Computed values

WMoO6 (space group P4/nmm) (+1.5% biaxial strain in the (001) plane) was studied in PET-OMat-S (machine-learned potential), where its volume equals 14.6 Å3/atom. manganese orthotellurate (space group R-3) was studied in r2SCAN meta-GGA (remark: not the ground state), where its total magnetic moment per atom equals 1.50 μB/atom.